Simulation summary

[r²SCAN] Pd6BiTe (#123): volume = 17 Å³ per atom
[HSE06] BaMnH9 (P63/mmc): calculated band gap = 4.3 eV